According to strained cells' levels (r²SCAN, without spin-orbit coupling), CaPbSnSe3 (space group P3m1) (temperature: 600, bands: hse06, carriers: electrons, doping: 19) has an electrons' deformation potential of 3.6 eV.

According to strained cells' levels (r²SCAN, without spin-orbit coupling), BaSe2 (space group C2221) (temperature: 600, bands: hse06, carriers: electrons, doping: 19) has an electrons' deformation potential of 1.4 eV.

According to strained cells' levels (r²SCAN, without spin-orbit coupling), Li6SnGeSb6Te14 (space group R3) (temperature: 600, bands: hse06, carriers: electrons, doping: 19) has an electrons' deformation potential of 1.8 eV.

At the strained cells' levels (r²SCAN, without spin-orbit coupling) level, BiNaSe2 (space group Fd-3m) (temperature: 600, bands: hse06, carriers: electrons, doping: 19) shows an electrons' deformation potential of 2.1 eV.

At the strained cells' levels (r²SCAN, without spin-orbit coupling) level, SnPbS2 (space group P2_1/m) (temperature: 600, bands: hse06, carriers: electrons, doping: 19) shows an electrons' deformation potential of 2.5 eV.

At the strained cells' levels (r²SCAN, without spin-orbit coupling) level, Ge3O3N2 (space group Cmc21) (temperature: 300, bands: hse06, carriers: electrons, doping: 19) shows an electrons' deformation potential of 3.7 eV.

At the strained cells' levels (r²SCAN, without spin-orbit coupling) level, UBiCsO6 (space group Imma) (temperature: 900, bands: hse06, carriers: electrons, doping: 19) shows an electrons' deformation potential of 3.7 eV.

At the strained cells' levels (r²SCAN, without spin-orbit coupling) level, ZnAg2SiTe4 (space group I-42m) (temperature: 600, bands: hse06, carriers: electrons, doping: 19) shows an electrons' deformation potential of 5.0 eV.

At the strained cells' levels (r²SCAN, without spin-orbit coupling) level, LaSc3Te6 (space group C2/m) (temperature: 900, bands: hse06, carriers: electrons, doping: 19) shows an electrons' deformation potential of 2.5 eV.

According to strained cells' levels (r²SCAN, without spin-orbit coupling), Bi6PoO12 (space group R-3) (temperature: 900, bands: hse06, carriers: electrons, doping: 19) has an electrons' deformation potential of 2.7 eV.

According to strained cells' levels (r²SCAN, without spin-orbit coupling), InGaTe2 (space group R3m) (temperature: 600, bands: hse06, carriers: electrons, doping: 19) has an electrons' deformation potential of 2.2 eV.

At the strained cells' levels (r²SCAN, without spin-orbit coupling) level, BiTlSe2 (space group R-3m) (temperature: 600, bands: hse06, carriers: electrons, doping: 19) shows an electrons' deformation potential of 3.9 eV.

At the strained cells' levels (r²SCAN, without spin-orbit coupling) level, Sn4GaInK2 (space group P2_1) shows an electrons' deformation potential of 2.7 eV.

According to strained cells' levels (r²SCAN, without spin-orbit coupling), SnGeSeS (space group Pmc2_1) has an electrons' deformation potential of 2.1 eV.

According to strained cells' levels (r²SCAN, without spin-orbit coupling), BiSr2I (space group R-3m) (temperature: 900, bands: hse06, carriers: electrons, doping: 19) has an electrons' deformation potential of 3.1 eV.

According to strained cells' levels (r²SCAN, without spin-orbit coupling), AuCuO2 (space group P2_1/c) (temperature: 600, bands: hse06, carriers: electrons, doping: 19) has an electrons' deformation potential of 3.3 eV.

According to strained cells' levels (r²SCAN, without spin-orbit coupling), MgSb2Te4 (space group R-3m) (temperature: 300, bands: hse06, carriers: electrons, doping: 19) has an electrons' deformation potential of 2.1 eV.

At the strained cells' levels (r²SCAN, without spin-orbit coupling) level, InCsSb2As2 (space group C2) (temperature: 600, bands: hse06, carriers: electrons, doping: 19) shows an electrons' deformation potential of 1.8 eV.

According to strained cells' levels (r²SCAN, without spin-orbit coupling), InGeSe (space group R-3m) has an electrons' deformation potential of 4.7 eV.

At the strained cells' levels (r²SCAN, without spin-orbit coupling) level, Cu2SrSiTe4 (space group I-42m) (temperature: 600, bands: hse06, carriers: electrons, doping: 19) shows an electrons' deformation potential of 0.7 eV.

At the strained cells' levels (r²SCAN, without spin-orbit coupling) level, LaCo4Sn3Sb9 (space group R3) shows an electrons' deformation potential of 1.6 eV.

According to strained cells' levels (r²SCAN, without spin-orbit coupling), InS (space group Pnnm) (temperature: 600, bands: hse06, carriers: electrons, doping: 19) has an electrons' deformation potential of 3.0 eV.

According to strained cells' levels (r²SCAN, without spin-orbit coupling), Cu3TaPo4 (space group P-43m) (temperature: 600, bands: hse06, carriers: electrons, doping: 19) has an electrons' deformation potential of 2.0 eV.

At the strained cells' levels (r²SCAN, without spin-orbit coupling) level, stannite Cu2HgSiTe4 (space group I-42m) (temperature: 600, bands: hse06, carriers: electrons, doping: 19) shows an electrons' deformation potential of 4.4 eV.

At the strained cells' levels (r²SCAN, without spin-orbit coupling) level, CuAgSiTe3 (space group Cc) (temperature: 600, bands: hse06, carriers: electrons, doping: 19) shows an electrons' deformation potential of 3.4 eV.

At the strained cells' levels (r²SCAN, without spin-orbit coupling) level, AgScTe2 (space group P63mc) (temperature: 900, bands: hse06, carriers: electrons, doping: 19) shows an electrons' deformation potential of 1.2 eV.

According to strained cells' levels (r²SCAN, without spin-orbit coupling), MgTe2 (space group Pnnm) (temperature: 900, bands: hse06, carriers: electrons, doping: 19) has an electrons' deformation potential of 1.5 eV.

According to strained cells' levels (r²SCAN, without spin-orbit coupling), Ba4PtBi2 (space group I-42d) (temperature: 600, bands: hse06, carriers: electrons, doping: 19) has an electrons' deformation potential of 2.5 eV.

At the strained cells' levels (r²SCAN, without spin-orbit coupling) level, ordered Mg0.125Cd0.875Te2 (space group P-4) shows an electrons' deformation potential of 0.7 eV.

At the strained cells' levels (r²SCAN, without spin-orbit coupling) level, Ge3Te2Se (space group P3m1) (temperature: 900, bands: hse06, carriers: electrons, doping: 19) shows an electrons' deformation potential of 3.0 eV.

At the strained cells' levels (r²SCAN, without spin-orbit coupling) level, rhombohedral As2Te3 (temperature: 600, bands: hse06, carriers: electrons, doping: 19) shows an electrons' deformation potential of 3.1 eV.

At the strained cells' levels (r²SCAN, without spin-orbit coupling) level, Tl2ZnSiTe4 (space group I-42m) (temperature: 600, bands: hse06, carriers: electrons, doping: 19) shows an electrons' deformation potential of 3.6 eV.